[DFT-LDA] Al2Ga2In2Sb5As (space group P1, #1): mixing energy relative to InGaAlAs3 and InGaAlSb3 in the Cc structure = 6.474 meV per atom